{"compound": "GeSi7N16", "space_group": "R-3", "method": "r²SCAN", "modulus of rigidity [GPa]": 352, "tensile modulus [GPa]": 786}
{"compound": "CaF2(111) [Fm-3m] on top of SrTiO3(100) [Pm-3m], fit 3", "method": "r2SCAN+rVV10", "work of separation W_sep [J/m2]": 0.598, "d_min (film–substrate) [angstrom]": 2.02, "interface dipole potential [eV]": -0.354}
{"compound": "LaSn3(100) [Pm-3m]/KBr(100) [Fm-3m]", "method": "r2SCAN+rVV10 with HSE06 band edges", "remark": "this method failed a lab check: a barrier's change between two metals on one substrate", "electron Schottky barrier [eV]": 1.07, "hole Schottky barrier [eV]": 4.45}
{"compound": "LiCl(100) [Fm-3m]/AgGaS2(103) [I-42d] junction", "method": "r2SCAN+rVV10 with HSE06 band edges", "ΔEv (film relative to the substrate) [eV]": -1.71, "ΔEc (film relative to the substrate) [eV]": 3.92}
{"compound": "monolayer WSSe stacked on monolayer Mo0.5W0.5S2", "method": "r2SCAN+rVV10 with HSE06 band edges", "ΔEc (top layer relative to the bottom layer) [eV]": 0.646}
{"compound": "Co2Si(001) [Pnma] on top of K2Te(111) [Fm-3m]", "method": "r2SCAN+rVV10", "remark": "this method failed a lab check: work of separation", "work of separation W_sep [J/m2]": 0.727}
{"compound": "amorphous Ge2Ta2O9 on GaN", "method": "r2SCAN with hybrid band edges", "remark": "a learned potential made the glass; this method failed a lab check: barrier for electrons", "CBO (insulator relative to the semiconductor) [eV]": 1.67}
{"compound": "Cu(111) [Fm-3m] on top of Lu2Si2O7(110) [C2/m]", "method": "r2SCAN+rVV10", "remark": "this method failed a lab check: work of separation", "work of separation W_sep [J/m2]": 0.910}
{"compound": "monolayer WS2 stacked on monolayer WSeS", "method": "HSE06 with r2SCAN's spin-orbit shift", "theoretical bandgap of the bottom layer [eV]": 1.90, "theoretical bandgap of the top layer [eV]": 2.04}
{"compound": "GaP(110) [F-43m]/Ca2SnO4(101) [Pbam] junction", "method": "r2SCAN+rVV10 with HSE06 band edges", "ΔEv (film relative to the substrate) [eV]": 2.14, "ΔEc (film relative to the substrate) [eV]": -0.119}
{"compound": "Pd4Se(100) [P-421c] on top of InF3(0001) [R-3c], fit 2", "method": "r2SCAN+rVV10", "d_min (film–substrate) [angstrom]": 2.08, "interface dipole potential [eV]": -1.51}
{"compound": "monolayer WSTe stacked on monolayer Mo0.5W0.5Te2", "method": "r2SCAN+rVV10", "binding energy per unit area [meV/Å^2]": 17.7, "interlayer spacing [angstrom]": 3.94, "interface dipole energy [eV]": -0.0598}
{"compound": "AlAs(110) [F-43m]/AlInN2(100) [Pmc21] [wurtzite (11-20)] junction", "method": "r2SCAN+rVV10 with HSE06 band edges", "ΔEv (film relative to the substrate) [eV]": 0.689, "ΔEc (film relative to the substrate) [eV]": 0.154}
{"compound": "CuScO2(10-10) [P63/mmc] on top of Al4SiC4(10-10) [P63mc]", "method": "r2SCAN+rVV10", "work of separation W_sep [J/m2]": 1.83, "d_min (film–substrate) [angstrom]": 1.78, "interface dipole potential [eV]": -0.902}
{"compound": "B4C", "space_group": "P-1", "method": "DD-r2SCANH", "theoretical band gap Eg [eV]": 4.03, "observed": "B4C (icosahedral, R-3m): band gap = 2.0 eV"}
{"compound": "Pm-3m LaZn(100) on Pnma SrSnO3(010)", "method": "r2SCAN+rVV10", "d_min (film–substrate) [angstrom]": 2.07, "interface dipole potential [eV]": 0.593}
{"compound": "Ir(111) coating on KBr(110)", "method": "r2SCAN+rVV10", "remark": "this method failed a lab check: a work of adhesion's change between two substrates", "work of separation W_sep [J/m2]": 0.580, "work of adhesion (capped at twice the metal surface energy) [J/m2]": 0.577, "angle of contact [°]": 143}
{"compound": "SiO2(10-10) [P3221]/Bi2MgO6(101) [P42/mnm] junction", "method": "r2SCAN+rVV10 with HSE06 band edges", "ΔEv (film relative to the substrate) [eV]": -1.34, "ΔEc (film relative to the substrate) [eV]": 5.45}
{"compound": "InZr2SbTe2", "space_group": "P-4m2", "method": "r²SCAN", "bulk modulus [GPa]": 87}
{"compound": "I4/mmm SrO2(001) on I4/mmm KrF2(101)", "method": "r2SCAN+rVV10 with HSE06 band edges", "ΔEv (film relative to the substrate) [eV]": 1.24, "ΔEc (film relative to the substrate) [eV]": 1.30}
{"compound": "SrS(100) [Fm-3m] on top of BaSnO3(100) [Pm-3m]", "method": "r2SCAN+rVV10", "work of separation W_sep [J/m2]": 2.22, "d_min (film–substrate) [angstrom]": 2.50, "interface dipole potential [eV]": -0.0961}
{"compound": "junction between InAs and Al0.875Ga0.125As0.3125Sb0.6875 on GaSb(001)", "method": "HSE06+SOC", "ΔEc (second layer relative to the first layer) [eV]": 1.21, "ΔEv (first layer relative to the second layer) [eV]": -0.151, "theoretical bandgap of the first layer [eV]": 0.263, "theoretical bandgap of the second layer [eV]": 1.32}
{"compound": "junction between Si and SiGe (68.75% Ge) on Si0.6875Ge0.3125(001)", "method": "HSE06+SOC", "ΔEc (second layer relative to the first layer) [eV]": 0.441, "ΔEv (first layer relative to the second layer) [eV]": -0.557, "theoretical bandgap of the first layer [eV]": 0.918, "theoretical bandgap of the second layer [eV]": 0.802}
{"compound": "AlN(11-20) [P63mc]/AlInN2(010) [Pmc21] [wurtzite (10-10)] junction", "method": "r2SCAN+rVV10 with HSE06 band edges", "ΔEv (film relative to the substrate) [eV]": -0.929, "ΔEc (film relative to the substrate) [eV]": 2.20}
{"compound": "In0.5625Al0.4375As/In0.3125Al0.125Ga0.5625Sb on AlAs0.25Sb0.75(110)", "method": "HSE06+SOC", "ΔEc (second layer relative to the first layer) [eV]": 0.509, "ΔEv (first layer relative to the second layer) [eV]": -0.946, "theoretical bandgap of the first layer [eV]": 0.908, "theoretical bandgap of the second layer [eV]": 0.471}
{"compound": "Ru2Si/AlGaSb2(001) interface", "method": "r²SCAN", "interface energy [J/m2]": 0.999}
{"compound": "Fm-3m SrCl2(110) on Pca21 ZrO2(110), fit 4", "method": "r2SCAN+rVV10 with HSE06 band edges", "ΔEv (film relative to the substrate) [eV]": -0.197, "ΔEc (film relative to the substrate) [eV]": 0.950}
{"compound": "PbClF(001) [P4/nmm] on top of BaSe(100) [Fm-3m]", "method": "r2SCAN+rVV10", "work of separation W_sep [J/m2]": 0.376, "d_min (film–substrate) [angstrom]": 2.82, "interface dipole potential [eV]": 1.21}
{"compound": "SrMnO3(100) [Pm-3m]/FeP2(101) [Pnnm] junction", "method": "r2SCAN+rVV10 with HSE06 band edges", "ΔEv (film relative to the substrate) [eV]": -1.00, "ΔEc (film relative to the substrate) [eV]": -0.666}
{"compound": "In(101) [I4/mmm] on top of BaWO4(001) [I41/a]", "method": "r2SCAN+rVV10", "d_min (film–substrate) [angstrom]": 2.62, "interface dipole potential [eV]": 0.663}
{"compound": "ZnGa2O4(100) [Fd-3m]/Ga2O3(100) [C2/m] junction", "method": "r2SCAN+rVV10 with HSE06 band edges", "ΔEv (film relative to the substrate) [eV]": -1.67, "ΔEc (film relative to the substrate) [eV]": -1.41}
{"compound": "ZnPdF6(01-12) [R-3]/YScO3(110) [Pnma] junction", "method": "r2SCAN+rVV10 with HSE06 band edges", "ΔEv (film relative to the substrate) [eV]": -2.15, "ΔEc (film relative to the substrate) [eV]": -4.55}